Computed values

Task: estimate the PBEsol result for Ni5SiAs (space group P4/mmm).
Answer: formation energy -0.40 eV/atom

Task: estimate the LDA result for RbTlS (space group R3m).
Answer: formation energy -0.78 eV/atom